DFT results

CuAl2-type Mo2B was studied in DFT (r2SCAN), where its formation enthalpy equals -0.3 eV/atom. As measured, it has a formation enthalpy of -106.8 kJ/mol (tetragonal).

alpha-NaSbS2 was studied in DFT (r2SCAN), where its electron density-of-states effective mass equals 2.176 m0, its minimum directional electron effective mass equals 0.268 m0, its electron effective mass in the heaviest direction equals 6.501 m0, its energy separation to the next conduction band at the CBM equals 0.07 eV, its hole DOS mass equals 0.466 m0 and its smallest principal effective mass of holes equals 0.313 m0.

trigonal CaSnP2 [P3m1, #156] was studied in DFT (r2SCAN), where its formation enthalpy equals -0.5 eV/atom.

monoclinic Ba2SiTe4 [P21/m, #11] was studied in G0W0@r²SCAN (with r²SCAN's spin-orbit coupling added), where its computed direct QP gap (G₀W₀+SOC) equals 2.22 eV and its computed minimum direct gap minus fundamental gap from G0W0 with spin-orbit coupling equals 0.05 eV.